baddeleyite-type HfO$_2$, Ba$_{\mathrm{Hf}}$-Nb$_{\mathrm{Hf}}$ associate, in the q = -1 charge state by r²SCAN (remark: such values missed their lab check) → initial-state ΔE$_B$(O 1s), defective minus perfect crystal, for a single atom 3.3 Å from the defect centre (lower signed value of 2 site types there) -0.67 eV, O 1s BE shift vs. defect-free bulk in the initial-state approximation (single atom 3.3 Å from the defect centre, higher-valued of 2 environments at this distance) -0.58 eV, initial-state ΔBE(O 1s) vs. defect-free crystal (single atom at r = 3.4 Å from defect center) 0.07 eV, initial-state ΔBE(O 1s) vs. defect-free crystal (single atom at r = 3.7 Å from defect center) 0.21 eV, initial-state ΔE$_B$(O 1s), defective minus perfect crystal, for a single atom 3.8 Å from the defect centre (lower signed value of 2 site types there) -0.62 eV, O 1s BE shift vs. defect-free bulk in the initial-state approximation (single atom 3.8 Å from the defect centre, higher-valued of 2 environments at this distance) -0.01 eV
MgO in Fm-3m, Pt on Mg's site, charge -2 by r²SCAN (remark: such values missed their lab check) → initial-state contribution to the O 1s XPS binding-energy shift from the pristine crystal, averaged over 2 atoms 2.0 Å from the defect centre -1.02 eV, initial-state contribution to the O 1s XPS binding-energy shift from the pristine crystal, averaged over 2 atoms 2.6 Å from the defect centre -1.65 eV, initial-state contribution to the O 1s XPS binding-energy shift from the pristine crystal, averaged over 2 atoms 3.0 Å from the defect centre -1.48 eV, initial-state contribution to the O 1s XPS binding-energy shift from the pristine crystal, averaged over 2 atoms 3.1 Å from the defect centre -0.84 eV
monoclinic ZrO2 in P21/c, N on O's site next to Ti on Zr's site, charge +3, on the O site with 3 Zr at 2.05 to 2.16 Å by r²SCAN (remark: such values missed their lab check) → initial-state ΔBE(O 1s) vs. defect-free crystal (single atom at r = 1.5 Å from defect center) 2.91 eV, initial-state ΔBE(O 1s) vs. defect-free crystal (single atom at r = 1.9 Å from defect center) 2.54 eV, initial-state ΔBE(O 1s) vs. defect-free crystal (single atom at r = 2.2 Å from defect center) 0.91 eV, initial-state ΔBE(O 1s) vs. defect-free crystal (single atom at r = 2.5 Å from defect center) 0.78 eV, initial-state ΔBE(O 1s) vs. defect-free crystal (single atom at r = 2.9 Å from defect center) 0.82 eV, initial-state ΔE$_B$(O 1s), defective minus perfect crystal, for a single atom 3.2 Å from the defect centre (lower signed value of 2 site types there) 0.46 eV
rhombohedral LaAlO$_3$, Hf$_{\mathrm{Al}}$-Sr$_{\mathrm{La}}$ associate, in the q = 0 charge state by r²SCAN (remark: such values missed their lab check) → initial-state O 1s core-level binding energy shift relative to the pristine crystal, averaged over 2 atoms at 3.3 Å from the defect center (lower value of 2 inequivalent site types at that distance) -0.14 eV, O 1s BE shift vs. defect-free bulk in the initial-state approximation (single atom 3.3 Å from the defect centre, higher-valued of 2 environments at this distance) 0.36 eV, initial-state ΔBE(O 1s) vs. defect-free crystal (single atom at r = 3.4 Å from defect center) 0.35 eV, initial-state ΔBE(O 1s) vs. defect-free crystal (single atom at r = 4.0 Å from defect center) -0.15 eV, initial-state ΔBE(O 1s) vs. defect-free crystal (single atom at r = 4.1 Å from defect center) -0.07 eV, initial-state ΔBE(O 1s) vs. defect-free crystal (single atom at r = 4.2 Å from defect center) -0.03 eV
antiferrodistortive SrTiO$_3$, Au$_{\mathrm{Ti}}$, in the q = -3 charge state by r²SCAN (remark: such values missed their lab check) → initial-state contribution to the O 1s XPS binding-energy shift from the pristine crystal, averaged over 2 atoms 2.0 Å from the defect centre 0.07 eV, initial-state contribution to the O 1s XPS binding-energy shift from the pristine crystal, averaged over 2 atoms 2.4 Å from the defect centre -0.41 eV, initial-state contribution to the O 1s XPS binding-energy shift from the pristine crystal, averaged over 2 atoms 2.9 Å from the defect centre -0.52 eV, initial-state ΔE$_B$(O 1s), defective minus perfect crystal, for a single atom 3.4 Å from the defect centre (lower signed value of 2 site types there) 0.04 eV, O 1s BE shift vs. defect-free bulk in the initial-state approximation (single atom 3.4 Å from the defect centre, higher-valued of 2 environments at this distance) 0.10 eV
cubic Y$_2$O$_3$, Ca$_{\mathrm{Y}}$-F$_{\mathrm{O}}$ associate, charge state 0, at the Y site with 6 O neighbors at 2.28 Å by r²SCAN (remark: such values missed their lab check) → initial-state contribution to the O 1s XPS binding-energy shift from the pristine crystal, averaged over 2 atoms 2.4 Å from the defect centre -0.21 eV, initial-state contribution to the O 1s XPS binding-energy shift from the pristine crystal, averaged over 2 atoms 2.8 Å from the defect centre -0.30 eV, initial-state ΔE$_B$(O 1s), defective minus perfect crystal, for a single atom 3.5 Å from the defect centre (lower signed value of 2 site types there) -0.29 eV, average initial-state O 1s core-level shift (CLS, binding-energy scale) from pristine bulk for 2 atoms in the shell 3.5 Å from the defect center, higher in value of the shell's 2 environments 0.13 eV, initial-state ΔE$_B$(O 1s), defective minus perfect crystal, for a single atom 3.7 Å from the defect centre (lower signed value of 2 site types there) 0.02 eV, O 1s BE shift vs. defect-free bulk in the initial-state approximation (single atom 3.7 Å from the defect centre, higher-valued of 2 environments at this distance) 0.13 eV
bixbyite In$_2$O$_3$, Ga$_{\mathrm{In}}$-Si$_{\mathrm{In}}$ associate, charge state +1, at the In site coordinated by 6 O at 2.13–2.23 Å by r²SCAN (remark: such values missed their lab check) → initial-state ΔBE(O 1s) vs. defect-free crystal (single atom at r = 5.3 Å from defect center) 0.54 eV
hexagonal La$_2$O$_3$, Si$_{\mathrm{La}}$-Y$_{\mathrm{La}}$ associate, in the q = +1 charge state by r²SCAN (remark: such values missed their lab check) → initial-state ΔBE(O 1s) vs. defect-free crystal (single atom at r = 1.1 Å from defect center) 0.74 eV, initial-state ΔBE(O 1s) vs. defect-free crystal (single atom at r = 1.9 Å from defect center) 0.46 eV, initial-state contribution to the O 1s XPS binding-energy shift from the pristine crystal, averaged over 2 atoms 2.7 Å from the defect centre 0.14 eV, initial-state contribution to the O 1s XPS binding-energy shift from the pristine crystal, averaged over 2 atoms 2.9 Å from the defect centre 0.61 eV, initial-state contribution to the O 1s XPS binding-energy shift from the pristine crystal, averaged over 2 atoms 3.1 Å from the defect centre 0.14 eV, initial-state ΔBE(O 1s) vs. defect-free crystal (single atom at r = 4.0 Å from defect center) 0.21 eV
alpha-Al$_2$O$_3$ in R$\bar{3}$c, rhombohedral, C$_{\mathrm{O}}$-Ga$_{\mathrm{Al}}$ associate, in the q = +2 charge state by r²SCAN (remark: such values missed their lab check) → initial-state ΔBE(O 1s) vs. defect-free crystal (single atom at r = 2.7 Å from defect center) 1.03 eV, initial-state ΔE$_B$(O 1s), defective minus perfect crystal, for a single atom 3.2 Å from the defect centre (lower signed value of 2 site types there) 0.81 eV, O 1s BE shift vs. defect-free bulk in the initial-state approximation (single atom 3.2 Å from the defect centre, higher-valued of 2 environments at this distance) 1.15 eV, initial-state ΔBE(O 1s) vs. defect-free crystal (single atom at r = 3.3 Å from defect center) 0.63 eV, initial-state ΔBE(O 1s) vs. defect-free crystal (single atom at r = 4.1 Å from defect center) 1.03 eV, initial-state ΔBE(O 1s) vs. defect-free crystal (single atom at r = 4.4 Å from defect center) 1.04 eV